Simulation summary

aqueous [TiF₂(OH)₂(H₂O)₂] complex, octahedral, S = 0 by B3LYP-D4/C-PCM with 12 explicit outer waters → ⟨d(Ti–F)⟩ 1.897 Å, average titanium–hydroxide bond distance 1.804 Å, average Ti–OH₂ bond length 2.284 Å, number of solute–outer water hydrogen bonds with the solute as donor 6, number of solute–outer water hydrogen bonds with the solute as acceptor 4